When HfRh5Si (P4/mmm) is calculated with r²SCAN, the unscreened plasma energy of free electrons is 4.88 eV, the least unscreened plasma energy over polarisations is 4.54 eV, the lowest plasmon is 22.19 eV, the plasmonic quality −ε1/ε2 at 633 nm is 0.10, the sunlight absorbed by an opaque piece is 38 % and the daylight through a 10 nm film is 24 %.

We ran HSE06 on C14H10O2 (P-1) and found that its theoretical least direct gap is 2.90 eV and its theoretical band gap with spin-orbit coupling is 2.83 eV.

When Bi4O5F2 (P21) is calculated with r²SCAN, the electrons per atom (filled shells, F 2p) is 5.7 and the band centre from the valence band top (filled shells, F 2p) is -2.73 eV.

When RbHg2InTe4 (I222) is calculated with r2SCAN+rVV10, the volume is 37.6 Å³ per atom.

When Ag2PbMnF8 (P2/m) is calculated with r2SCAN+U, the mean Bader basin volume (Ag) is 19.8 Å³, the mean Bader basin volume (Pb) is 22.0 Å³, the mean Bader basin volume (Mn) is 6.3 Å³ and the mean Bader basin volume (F) is 13.3 Å³.

When CdSn5Br12 (C2/m) is calculated with r2SCAN+rVV10, the nearest neighbours (Cd–Br) is 2.80 Å and the nearest neighbours (Sn–Br) is 2.97 Å.

We ran r²SCAN on Ti6O (P-31c) and found that its absorption of a small sphere in water (400 to 700 nm) is 12 μm²/μm³ and its absorption of a small sphere in water (700 to 1350 nm) is 4.0 μm²/μm³.

We ran r²SCAN on CoRhGa2 (Fm-3m) and found that its nearest neighbours (Co–Ga) is 2.55 Å and its nearest neighbours (Rh–Ga) is 2.55 Å.